First-principles data

Within LDA, polar orthorhombic (Pca21) HfO2 with Ca on 3.12% of the cation sites and compensating vacancies on 1.56% of the O sites (one Hf31CaO63 quasi-random supercell as a single-domain (111) film, equibiaxial strain of -2%, Voigt axes set with 1 on the long axis and 3 on the polarization vector counted from the fluorite structure) (remark: not checked against measurements) is found to have a piezoelectric modulus e33 of -1.82 C/m2, a piezoelectric modulus e31 of -0.83 C/m2, a piezoelectric modulus e32 of -1.50 C/m2, a piezoelectric modulus e15 of -0.05 C/m2 and a piezoelectric modulus e24 of 0.69 C/m2.
Within HSE06 on r2SCAN geometries, an O atom (bonded to 1 In and 3 Ga at 1.90 to 2.50 Å) in amorphous indium-gallium oxide (3:1 In:Ga) (pristine structure from quench run 2) (remark: such values missed their lab check; a learned potential made the glass) is found to have a ¹⁷O quadrupole coupling constant (C_Q) of 4.55 MHz.
the MoO2Br2···HCOOH precursor complex on the gas-phase protolysis pathway to MoO2(HCOO)Br + HBr (spin singlet) was studied in ωB97M-V//ωB97X-D3(BJ) (remark: not checked against measurements), where its H − H(separated reactants) at 298 K equals -45.5 kJ mol⁻¹.
Within B2GP-PLYP-D3(BJ)//ωB97X-D3(BJ), the gas-phase dissociative electron attachment e⁻ + BCl2(NMe2) → BCl(NMe2)⁻ + Cl (remark: not checked against measurements) is found to have a 0 K thermochemical limit for the reaction of 4.64 eV.